{"formula": "B_Si near the Si4O5N2/Si(001) interface", "case": "1.1 Å into the Si from interface 1", "xc": "HISS", "remark": "one site in one model; the same calculation in HSE06 missed its lab check", "transition level above valence band of Si (+1/-1) [eV]": 0.88}
{"formula": "O vacancy with added N near the SiO2/Si(001) interface (model 3)", "case": "1.8 Å into the amorphous SiO2 from interface 1", "xc": "r²SCAN", "remark": "one site in one model; one charge is only metastable; includes a wider rearrangement of the stack; the defect moves or rebonds away from this site; its depth differs with its charge; the same calculation in HSE06 missed its lab check", "transition level above valence band of Si (0/-1) [eV]": 0.78}
{"formula": "near-interface Si vacancy in Si3N4/Si(111)", "case": "0.7 Å into the Si from interface 1, at a site bonded to 1 N + 3 Si", "xc": "HSE", "remark": "one site in one model; a nearby site is lower; a lower state of another sort isn't counted; the defect moves or rebonds away from this site; includes a wider rearrangement of the stack; this method missed its lab check", "transition level above valence band of Si (+1/0) [eV]": 0.50, "transition level below conduction band of Si (+1/0) [eV]": 0.63, "transition level above valence band of amorphous Si3N4 (+1/0) [eV]": 1.99, "transition level below conduction band of amorphous Si3N4 (+1/0) [eV]": 2.46}
{"formula": "O vacancy with added 2 H near the interface of HfO2/SiO2 on Si(001)", "case": "0.1 Å into the amorphous SiO2 from interface 1, the upper (001) face of Si against SiO2", "xc": "HISS", "remark": "one site in one model; one charge is only metastable; the passivant doesn't stay bonded at the defect; the same calculation in HSE06 missed its lab check", "transition level above valence band of Si (+2/0) [eV]": -1.00, "transition level above valence band of Si (+1/0) [eV]": -2.18}
{"formula": "N-vacancy–2F complex near the interface of a Si2N2O overlayer on Si(001)", "case": "0.2 Å into the Si from interface 1", "xc": "r²SCAN", "remark": "one site in one model; the same calculation in HSE06 missed its lab check", "transition level above valence band of Si (+2/+1) [eV]": 0.04}
{"formula": "V_Si with 2 H atoms added, near the interface of HfO2 on Si(001)", "case": "3.1 Å into the Si from interface 1, the upper (001) face of Si against HfO2", "xc": "HSE", "remark": "one site in one model; the passivant doesn't stay bonded at the defect; includes a wider rearrangement of the stack; its rebonding leaves an atom further out short of a bond; its depth differs with its charge; this method missed its lab check", "transition level above valence band of Si (+4/0) [eV]": 0.28}